Simulation summary

## Ta₃W₄ [I4/mmm, #139]
DFT (r2SCAN) results
imaginary part of the dielectric constant due to interband transitions at 0.5 eV: 20
imaginary part of the dielectric constant due to interband transitions at 0.75 eV: 27
imaginary part of the dielectric constant due to interband transitions at 1 eV: 38
imaginary part of the dielectric constant due to interband transitions at 1.25 eV: 29
imaginary part of the dielectric constant due to interband transitions at 1.5 eV: 26
imaginary part of the dielectric constant due to interband transitions at 2 eV: 21

## Li₄(OH)₃Cl [P2₁/m, #11]
DFT (r2SCAN) results
me* at 4° from a: 0.55 m₀
electron effective mass in a direction tilted 4 degrees from the perpendicular to the ab plane: 0.66 m₀
electron effective mass along b: 0.66 m₀

## LiAuS [Fddd, #70]
DFT (r2SCAN) results
b-axis hole effective mass: 0.33 m₀
hole effective mass along the a axis: 1.8 m₀
effective hole mass along the crystallographic c axis: 3.6 m₀

## Th₂IrAs₂ [P6₃/mmc, #194]
DFT (r2SCAN) results
volume-normalised absorption cross-section of a small spherical particle in water over 400–700 nm: 11 μm²/μm³
volume-normalised absorption cross-section of a small spherical particle in water over 700–1350 nm: 5.8 μm²/μm³

## Ge₂PoO₆ [P-31m, #162]
r²SCAN shifted to the HSE06 gap results
direct absorption edge (α = 1 μm⁻¹): 4.16 eV
calculated absorption onset relative to the band gap: 0.16 eV
direct absorption edge (α = 10 μm⁻¹): 4.42 eV
direct absorption coefficient at 589 nm: 0.00 per μm
photovoltaic efficiency limit of a 0.5 μm film from direct optical transitions: 0.0 %

## ZnGa₂Te₂Se₂ [C2, #5]
r²SCAN+rVV10 results
ΔHf: -0.6 eV atom⁻¹

## C10H12Br7Mo3S8 [P-1]
r²SCAN+rVV10 results
calculated minimum vertical gap between the valence and conduction bands: 0.72 eV

## Li₅CrCl₈ [Cmmm, #65]
r²SCAN+U results
average QTAIM charge of Li: 0.91 e
average QTAIM charge of Cr: 1.66 e
average QTAIM charge of Cl: -0.78 e

## Ca₅Cu [P4/mmm, #123]
DFT (r2SCAN) results
NN Ca–Cu separation: 3.12 angstrom
minimum Ca–Ca interatomic distance: 3.37 angstrom

## Y₄MgAg₂Au [R-3m, #166]
DFT (r2SCAN) results
DOS at EF with SOC: 0.72 per eV per atom

## TiCoPd [C2/m, #12]
DFT (r2SCAN) results
elastic stiffness C46: -11.0 GPa

## Sr₅Ag₂F₁₂ [C2/m, #12]
DFT (r2SCAN) results
average QTAIM charge of Ag: 0.73 e
average QTAIM charge of Sr: 1.72 e
average QTAIM charge of F: -0.84 e